According to HSE06 on r2SCAN geometries, an O atom (bonded to 1 Ga and 3 Zn; 2.83 Å from the defect) at an O vacancy (charge +2; the missing O was bonded to 4 Zn; nearest metals Zn at 2.0 Å, Zn at 2.2 Å, Zn at 2.6 Å, Zn at 2.9 Å and Zn at 3.3 Å) in non-crystalline Ga-Zn oxide of metal composition Ga:Zn = 1:5 (remark: such values missed their lab check; a learned potential made the glass) has a quadrupole coupling C_Q of ¹⁷O of -2.28 MHz. According to HSE06 on r2SCAN geometries, an O atom (bonded to 3 Ga; 2.65 Å from the defect) at an O vacancy with one H 2.3 Å away (charge -1; as H on metal; the missing O was bonded to 3 Ga; the metals nearest to the vacant site are Ga at 1.0 Å, Ga at 1.7 Å, Ga at 3.0 Å, Ga at 3.5 Å and Ga at 3.6 Å) in amorphous Ga2O3 (remark: such values missed their lab check; a learned potential made the glass; metals trap two of the electrons; includes a lasting rearrangement of the glass) has a quadrupole coupling C_Q of ¹⁷O of 6.34 MHz. At the LAK on r2SCAN geometries level, an O atom (bonded to 2 In and 1 Ga; to 3 In without the defect; 2.73 Å from the defect) at an O vacancy with one H 4.4 Å away (charge -1; as H on metal; the missing O was bonded to 3 In; the metals nearest to the vacant site are In at 1.5 Å, In at 2.2 Å, Ga at 2.5 Å, In at 2.7 Å and In at 3.5 Å) in amorphous In-Ga-Zn oxide (In:Ga:Zn = 3:1:2) (remark: such values missed their lab check; a learned potential made the glass; it may ionize in a larger cell; metals trap two of the electrons, and in HSE06 such forms are almost never as stable as charge +1; includes a lasting rearrangement of the glass) shows a quadrupole coupling C_Q of ¹⁷O of 3.99 MHz. According to LAK on r2SCAN geometries, an O atom (bonded to 2 Ga and 1 Zn; to 2 Ga and 2 Zn without the defect; 2.25 Å from the defect) at an O vacancy holding one H (charge -1; as H on metal; the missing O was bonded to 2 Ga and 2 Zn; nearest metals Ga at 1.8 Å, Zn at 2.2 Å, Ga at 2.4 Å, Zn at 3.3 Å and Ga at 3.6 Å) in amorphous multicomponent oxide with In, Ga and Zn cations in a mole ratio of 1:3:2 (remark: such values missed their lab check; a learned potential made the glass; metals trap two of the electrons, and in HSE06 such forms are almost never as stable as charge +1) has a quadrupole coupling C_Q of ¹⁷O of 5.42 MHz. According to HSE06 on r2SCAN geometries, an O atom (bonded to 2 In and 1 Zn at 1.92 to 2.21 Å) in amorphous multicomponent oxide with In, Ga and Zn cations in a mole ratio of 2:1:2 (no defects, quench #5) (remark: such values missed their lab check; a learned potential made the glass) has a quadrupole coupling C_Q of ¹⁷O of 2.34 MHz. According to HSE06 on r2SCAN geometries, an O atom (bonded to 3 In and 1 Zn at 1.99 to 2.32 Å) in non-crystalline In-Zn oxide of metal composition In:Zn = 1:2 (no defects, quench #5) (remark: such values missed their lab check; a learned potential made the glass; the sign means little, as η is near 1) has a quadrupole coupling C_Q of ¹⁷O of -3.96 MHz. According to r²SCAN, an O atom (bonded to 3 In at 2.10 to 2.14 Å) in amorphous multicomponent oxide with In, Ga and Zn cations in a mole ratio of 10:1:1 (no defects, quench #7) (remark: such values missed their lab check; a learned potential made the glass) has a quadrupole coupling C_Q of ¹⁷O of 2.77 MHz and a field-gradient asymmetry η of 0.39. At the LAK on r2SCAN geometries level, an O atom (bonded to 2 In and 1 Ga; 3.47 Å from the defect) at interstitial H (charge +1; as a hydroxyl; nearest metals Ga at 2.4 Å, In at 2.5 Å, Ga at 2.5 Å, Ga at 2.8 Å and Ga at 3.0 Å) in amorphous multicomponent oxide with In, Ga and Zn cations in a mole ratio of 2:3:1 (remark: such values missed their lab check; a learned potential made the glass; includes a lasting rearrangement of the glass) shows a quadrupole coupling C_Q of ¹⁷O of 2.17 MHz. According to HSE06 on r2SCAN geometries, an O atom (bonded to 4 In at 2.14 to 2.29 Å) in amorphous In-Zn oxide (In:Zn = 5:1) (defect-free, quenched sample 4) (remark: such values missed their lab check; a learned potential made the glass) has a quadrupole coupling C_Q of ¹⁷O of 1.91 MHz. According to HSE06 on r2SCAN geometries, an O atom (bonded to 1 In and 2 Ga; 2.89 Å from the defect) at an O vacancy holding one H (charge -1; as H on metal; the missing O was bonded to 3 Ga; nearest metals Ga at 1.8 Å, Ga at 1.8 Å, Ga at 2.0 Å, Ga at 3.3 Å and Ga at 3.6 Å) in amorphous In-Ga oxide (In:Ga = 1:5) (remark: such values missed their lab check; a learned potential made the glass; metals trap two of the electrons, and in HSE06 such forms are almost never as stable as charge +1) has a quadrupole coupling C_Q of ¹⁷O of 4.68 MHz. At the LAK on r2SCAN geometries level, an O atom (bonded to 4 Zn; 2.78 Å from the defect) at an O vacancy with one H 4.0 Å away (charge -1; as H on metal; the missing O was bonded to 1 In, 1 Ga and 1 Zn; the metals nearest to the vacant site are Ga at 1.4 Å, In at 1.7 Å, Zn at 2.2 Å, Zn at 3.3 Å and In at 3.5 Å) in amorphous InGaZnO4 (remark: such values missed their lab check; a learned potential made the glass; metals trap two of the electrons, and in HSE06 such forms are almost never as stable as charge +1) shows a quadrupole coupling C_Q of ¹⁷O of 2.50 MHz. According to HSE06 on r2SCAN geometries, an O atom (bonded to 3 In and 1 Ga at 1.86 to 2.39 Å) in amorphous multicomponent oxide with In, Ga and Zn cations in a mole ratio of 5:1:3 (no defects, quench #6) (remark: such values missed their lab check; a learned potential made the glass) has a quadrupole coupling C_Q of ¹⁷O of 4.67 MHz. At the r²SCAN level, an O atom (bonded to 4 Zn; 3.27 Å from the defect) at interstitial H (charge +1; as a hydroxyl; nearest metals Zn at 2.4 Å, Zn at 2.4 Å, Zn at 2.4 Å, Ga at 2.6 Å and Zn at 2.8 Å) in non-crystalline Ga-Zn oxide of metal composition Ga:Zn = 1:2 (remark: such values missed their lab check; a learned potential made the glass; includes a lasting rearrangement of the glass) shows a quadrupole coupling C_Q of ¹⁷O of -2.13 MHz and a field-gradient asymmetry η of 0.62. At the HSE06 on r2SCAN geometries level, an O atom (bonded to 3 In and 1 Zn; 3.91 Å from the defect) at an O vacancy (charge +2; the missing O was bonded to 2 In and 1 Zn; nearest metals In at 2.1 Å, Zn at 2.4 Å, In at 3.0 Å, Zn at 3.0 Å and In at 3.2 Å) in amorphous In-Zn oxide (In:Zn = 2:1) (remark: such values missed their lab check; a learned potential made the glass; includes a lasting rearrangement of the glass) shows a quadrupole coupling C_Q of ¹⁷O of 2.06 MHz. At the HSE06 on r2SCAN geometries level, an O atom (bonded to 1 Ga and 2 Zn at 1.80 to 1.97 Å) in non-crystalline Ga-Zn oxide of metal composition Ga:Zn = 1:1 (no defects, quench #8) (remark: such values missed their lab check; a learned potential made the glass) shows a quadrupole coupling C_Q of ¹⁷O of 5.02 MHz. At the HSE06 on r2SCAN geometries level, an O atom (bonded to 4 In; 2.56 Å from the defect) at interstitial H (charge -1; as H on metal; nearest metals In at 2.0 Å, In at 2.1 Å, In at 2.4 Å, In at 2.8 Å and In at 3.3 Å) in amorphous In2O3 (remark: such values missed their lab check; a learned potential made the glass; usually not the lowest form at this charge) shows a quadrupole coupling C_Q of ¹⁷O of 2.33 MHz.